Calculated properties

MS-B86bl gives MgHgZnCdS₄ (Cm) an E_form of -0.69 eV atom⁻¹. BEEF-vdW gives Sn substituting for Ge (next to 2 Co and 4 Fe) in Fe5CoGe6 (P2/m) (1 in 12) (remark: doubtful: it includes the strain energy of another functional's geometry) a substitution energy E_sub of 0.62 eV. DFT-HSE06 predicts that LiAg₃Cl₄ (I4̄2m) has an E_form of -0.94 eV atom⁻¹. DFT (LDA) predicts that a nanosheet of tin dibromide (SnBr₂) (P3̄m1) (2L) has a theoretical energy gap of 1.89 eV. In experiments on bulk SnBr2 (Pnma), the band gap is 3.4 eV. SG4 predicts that the (100) surface of CaCu2GeS4 (I-42m) (14.5 Å film) (remark: doubtful: it includes the strain energy of another functional's geometry) has a surface energy per unit area of 0.68 J/m2. DFT (LDA) predicts that BiSb₃Se₄Cl₄ (Cm) has an atomic volume of 26.9 Å^3/atom. DFT-HSE06 predicts that a neutral Ba-on-Al antisite in BaMnAl3 (Pm-3m) (40-atom cell) (remark: doubtful) has a density of electronic states g(E) within roughly 0.4 eV on either side of the Fermi level of 0.241 states/eV per atom. SevenNet-0 (machine-learned potential) predicts that YPd₄Sb₂ (P4₂/mnm) (remark: without LO-TO splitting) has a highest optical phonon frequency at Γ of 186 cm⁻¹. DFT-HSE06 predicts that Pt substituting for Fe in Fe3Sn (P63/mmc) (1 in 18) has a density of electronic states g(E) within roughly 0.4 eV on either side of the Fermi level of 0.326 states/eV per atom, a spin polarisation near the Fermi level of -26.25 %, a net μ_spin per cell of 47.67 μ_B and a largest single-site spin moment (m_max) of 3.041 μ_B. DFT-r2SCAN predicts that the (0001) surface of Ti2VMo2 (R-3m) (18.0 Å film) has a density of electronic states g(E) within roughly 0.2 eV on either side of the Fermi level of 1.181 states/eV per atom. DFT-HSE06 predicts that LiBa₂CuP₂ (P6̄m2) has an electron effective mass of 0.58 m_e. MACE-MPA-0 (machine-learned potential) predicts that Mn₂FeCoAl₂ (P4mm) has a modulus of rigidity (Hill average) of 88.89 GPa, a Young's modulus (Voigt–Reuss–Hill average) of 221.7 GPa, a MnFeAl–MnCoAl mixing energy (P4/nmm endmembers as reference) of -9.519 meV per atom, an isotropic Poisson ratio (VRH) of 0.247, a longitudinal sound speed in the polycrystalline material of 6.374 km s⁻¹ and a polycrystalline transverse sound velocity of 3.693 km s⁻¹.